- gas-phase dissociative electron attachment e⁻ + F2 → F⁻ + F, parent molecule: fluorine: CCSD(T)//ωB97X-D3(BJ) (remark: not checked against measurements) thermochemical threshold energy at 0 K -1.82 eV
- oxygen vacancy (V_O) close to the interface between amorphous HfO2 and amorphous In3GaZn2O8, 0.7 Å into the amorphous In3GaZn2O8 from interface 2, at a site bonded to 1 Hf + 3 In, Fermi level at the VBM of amorphous In3GaZn2O8, against O2 molecules: HISS (remark: one site in one model; not checked against measurements) formation energy (charge +1) 1.32 eV, formation energy (charge 0) 4.00 eV
- electron-impact cracking of HfO(OH)2 gas to Hf(OH)2⁺ + O + 2e⁻: ωB97M-V//ωB97X-D3(BJ) (remark: not checked against measurements) thermochemical threshold energy at 0 K 13.44 eV
- Si(100)-(2×1), with one H on each dimer atom, band of the antisymmetric C-H stretch of CH3 bonded to C (6 modes per cell) at the reacting site after the step Si-H* + Hf(NEtMe)4 → Si-Hf(NEtMe)3* + HNEtMe, 1.2 nm² cell: DFT-PBEsol (remark: the product may have lower forms) harmonic wavenumber (intensity-weighted mean) 3028 cm-1
- C at the asymmetric 35.4° grain boundary (1 -4 1)/(-11 -4 5) (Σ27) in fcc Cu, lowest arrangement found, 9.83 solute atoms per nm²: PBEsol + Landauer transport (remark: the same calculation in r2SCAN missed its lab check on pure metals' clean boundaries; the solute changed the boundary's structure; a lower structure may exist) specific resistance added to the clean boundary's 0.498 fΩ m², specific resistance 0.665 fΩ m², mean electron reflection probability 43.0 %, Landauer conductance per area 0.6461 ×10¹⁵ S/m²
- SiH2I2 adsorbed on the Ru(0001)(2×2)-O surface with O in hcp hollows at 1/4 ML, coverage 0.99 per nm², intact: r2SCAN+rVV10 (remark: not checked against measurements; at best metastable, as a reacted form is lower in r2SCAN+rVV10) adsorption energy (negative if bound) -1.38 eV
- Al2SiO5 glass, one N2 molecule, at one cell's lowest site, centred 2.39 Å from the nearest atom of the undisturbed glass, closest contact N to Al 2.24 Å: PBE0-D3(BJ) on r2SCAN+rVV10 geometries (remark: not checked against measurements; a learned potential made the glass; bonds of the glass change) solution energy (from the free gas, negative if bound) 0.19 eV
- atomic N adsorbed on bare anatase TiO2(101), coverage 0.86 per nm²: r2SCAN+rVV10 net Bader charge on the adsorbate -0.13 e, vacuum level shift on adsorption 0.21 eV, magnitude of the adsorbate's Hirshfeld spin moment 0.63 μB
- removal of one bromine atom from an isolated PtBr2(CO) molecule to leave PtBr(CO): PBE0-D3(BJ)//ωB97X-D3(BJ) (remark: not checked against measurements; includes a large, rough spin-orbit shift) bond dissociation energy at 0 K 2.21 eV
- fragmentation of adsorbed CH2OH into CH2 and OH adspecies on Al-terminated RuAl(100): harmonic transition-state theory on rev-vdW-DF2 (remark: this method missed its lab check on barriers) log10 of the forward rate constant in s⁻¹ (200 °C) 8.2, log10 of the forward rate constant in s⁻¹ (300 °C) 9.2, log10 of the forward rate constant in s⁻¹ (400 °C) 9.9, log10 of the backward rate constant in s⁻¹ (300 °C, per site at unit coverages) 1.2
- bare Co(0001) surface, reaction Ru(EtCp)2 → C14H17Ru* + H* (by C-H scission; Ru(EtCp)2 = bis(ethylcyclopentadienyl)ruthenium) at a full inhibitor layer of (dimethylamino)trimethylsilane (bound by SiMe3(NMe2) → SiC5H14N* + ½ H2; 2.0 per nm²), less one molecule per cell,, 1.47 nm² cell: rev-vdW-DF2//r2SCAN+rVV10 (remark: not checked against measurements) reaction energy (from the separated reactants to the adsorbed products) -0.98 eV
- gaseous TaClBr3⁻, triplet, anion of: tribromochlorotantalum: ωB97M-V//ωB97X-D3(BJ) (remark: the singlet is spin-contaminated, so the true gap is probably about twice this) electronic energy of the singlet relative to the triplet 0.27 eV
- bare ruthenium(0001) versus amorphous SiO2, OH coverage 4.1 nm⁻², initial uptake of bis(ethylcyclopentadienyl)ruthenium after the inhibitor benzotriazole (100 Pa; a full layer wherever it stays), precursor at 10 Pa: transition-state theory on optB88-vdW//r2SCAN+rVV10 (no better than guessing on published processes) (remark: r2SCAN+rVV10 missed its lab check on sticking probabilities; first steps on ideal surfaces, not a film's selectivity; one patch of a glass that a learned potential made; the slab has a lower form; this approach missed its lab check on selectivity; uptake on Ru(0001) may be too high; uptake on SiO2 is rough) log10 of the uptake rate on Ru(0001) over that on SiO2 (250 °C) 17.6, log10 of the uptake rate on Ru(0001) over that on SiO2 (350 °C) 15.8
- GaN (P63mc), Fe on Ga's site at the threading mixed (a+c) dislocation, Burgers vector 1/3⟨11-23⟩, line along [0001], glide plane (1-100), lowest core structure found, one defect per 10.4 Å of line: DFT (r2SCAN) (remark: this method missed its lab check in Si; may not be converged with the cell's size; the clean core glided as it trapped holes) binding energy to the dislocation (positive if they attract, Fermi level 0.5 eV above the valence band) 1.17 eV, binding energy to the dislocation (positive if they attract, Fermi level 1.99 eV above the valence band) 1.00 eV
- β-phase Si3N4(0001) with surface group densities of 6.0 nm⁻² (NH2) and 6.0 nm⁻² (NH), reaction N-H* + Hf(MeCp)2Me(OMe) → N-Hf(MeCp)2(OMe)* + CH4 (first ligand exchange), 1.50 nm² cell: transition-state theory on HSE06-D3(BJ)//r2SCAN+rVV10 (remark: r2SCAN+rVV10 missed its lab check on barriers) log10 of the rate constant of crossing the barrier in s⁻¹ (from the adsorbed state, 100 °C) -6.9, log10 of the rate constant of crossing the barrier in s⁻¹ (from the adsorbed state, 200 °C) -2.8, log10 of the rate constant of crossing the barrier in s⁻¹ (from the adsorbed state, 300 °C) -0.1, log10 of the rate constant of crossing the barrier in s⁻¹ (from the adsorbed state, 400 °C) 1.7
- zinc-blende Ge0.5Si0.5 (No. 216), vanadium dopant on a Ge site, ordered model, charge -1, 2 unpaired electrons, no free-carrier scattering, 1e20 defects/cm³: r2SCAN + T-matrix and Boltzmann transport (remark: this method missed its lab check on dopants that give free carriers; leaves out scattering by the defect's spin or reorientation; the real, disordered material conducts heat much less well) reduction of the lattice thermal conductivity at 300 K 57 %, added thermal resistivity at 300 K 11 m K/kW
- Si in place of one Al atom in the top plane of the Al-terminated Al3Ta(110) surface: rev-vdW-DF2 (remark: this method missed its lab check on pure metals) substitution energy (Si taken from solid Si, Al returned to solid Al) 0.05 eV, segregation energy (from the like site 5.3 Å deep, negative if this site is favored) -0.18 eV
- amorphous Ga-Zn mixed oxide with a molar Ga-to-Zn ratio of 2:1, O atom (of those within 4 Å) whose 1s level changes most at an O vacancy holding one H (charge -1; with two electrons trapped on metals): HSE06 on r2SCAN geometries (remark: such values missed their lab check; a learned potential made the glass; some sites include a lasting rearrangement of the glass; most sites are probably less stable than at charge +1) size of the quadrupole coupling C_Q of ¹⁷O (mean over 6 sites) 5.57 MHz, size of the quadrupole coupling C_Q of ¹⁷O (lowest of 6 sites) 4.77 MHz, size of the quadrupole coupling C_Q of ¹⁷O (highest of 6 sites) 6.29 MHz, scatter (1σ) of the size of the quadrupole coupling C_Q of ¹⁷O (over 6 sites) 0.66 MHz
- reaction [VO2(C3H4O4)(H2O)3]⁺ ⇌ [VO(C3H2O4)(OH)(H2O)2] + H2O + H⁺ in aqueous solution, ligand, in any protonation state: malonate: r2SCAN-D4/SMD//B3LYP-D4 with no outer waters and a literature proton hydration energy (remark: the same calculation in ωB97M-V/SMD missed its lab check; the method's mean absolute error on like measurements is 4.0 log units) pKa at 25 °C -7.4
- cubic C1 Nb1 (No. 225), vacancy-mediated Mo diffusion, on Nb's site, paired with a vacancy of Nb, rich limits set by the pure elements or spontaneous vacancies, ignoring other compounds: optB86b-vdW on r2SCAN geometries (remark: the same calculation in r2SCAN missed its lab check; diffusion in real samples may be far faster) activation energy of diffusion with equilibrium vacancies (Nb-rich) 8.11 eV, activation energy of diffusion with equilibrium vacancies (C-rich) 7.98 eV
- MoOI3* dissociation to MoOI2* + I* on Si/Mo(110) with 14.3 Si atoms/nm², 1.12 nm² cell: r2SCAN+rVV10//rev-vdW-DF2 (remark: the same calculation in rev-vdW-DF2 missed its lab check on clean surfaces' barriers) activation barrier from the adsorbed reactant 0.51 eV, energy of the transition state less that on the clean surface, both relative to the gas 4.26 eV
- a-In–Ga–Zn–O with cation ratio In:Ga:Zn = 1:1:4, O atom (bonded to 1 In and 3 Zn; 3.63 Å from the defect) at an O vacancy (charge +2; the missing O was bonded to 1 In, 1 Ga and 1 Zn; nearest metals In at 2.3 Å, Zn at 2.5 Å, Ga at 2.7 Å, In at 3.4 Å and In at 3.5 Å): DFT (r2SCAN) (remark: not checked against measurements; a learned potential made the glass; without the cell's charged background, about 0.2 eV higher per unit of positive charge; with the core hole its sign may differ) initial-state O 1s binding-energy shift (relative to its element's mean in the defect-free film) 0.04 eV, initial-state O 1s binding-energy shift (relative to the same atom without the defect) 0.05 eV
- TiN(100) (clean surface), reaction Ru(EtCp)(dmpd) → Ru(EtCp)* + dmpd* (Ru(EtCp)(dmpd) = (2,4-dimethylpentadienyl)(ethylcyclopentadienyl)ruthenium) at a full inhibitor layer of aniline (bound by aniline → C6H6N* + ½ H2; 4.5 per nm²), less one molecule per cell,, 1.78 nm² cell, gas at 10 Pa: transition-state theory on optB88-vdW//r2SCAN+rVV10 (remark: not checked against measurements; a structure isn't fully relaxed; from a constrained structure, not a true saddle; its electronic state is in doubt; the inhibitors move aside, over an unknown barrier; with estimated vibrations) Arrhenius activation energy of the reaction from the adsorbed state (250 °C) 4.17 eV, log10 of the rate constant of the reaction from the adsorbed state in s⁻¹ (250 °C) -26.6
- neutral Zr atom interacting with a neutral Bi atom in vacuum, lowest electronic state found, relative to the separate atoms: scalar-relativistic Hartree-Fock (remark: not checked against measurements) interaction energy (0.8 Å apart) 764.9 eV, interaction energy (0.9 Å apart) 474.8 eV, interaction energy (1 Å apart) 305.7 eV